compound  symmetry  system  functional  remark  result
one boron atom substituting for nickel in the uppermost plane of the nickel-terminated (100) face of delta-Ni2Si  -  axes b < a < c  RPBE on rescaled rev-vdW-DF2 geometries  the same calculation in rev-vdW-DF2 missed its lab check on pure metals  segregation energy relative to the equivalent site 4.4 Å below the surface (negative if this site is favored) -1.72 eV
GaSb  F-43m  C on Sb's site at the intrinsic stacking fault on (111), charge -1  r2SCAN meta-GGA  not checked against measurements  dopant segregation energy at the site closest to the fault plane, taken from the side of the polar fault with the lower dopant energy, negative values meaning segregation is favored 0.088 eV; minimum segregation energy over sites near the planar fault, for the side of the polar fault on which the defect has the lower energy, negative if bound to the fault 0.030 eV